Calculated properties

| Formula | Case | Method | Defect formation energy [eV] |
|---|---|---|---|
| SnMg$_{2}$Br$_{6}$ | neutral Mg vacancy in a sheet, 27-atom cell, from the pure elements | GGA-PBE | 4.40 |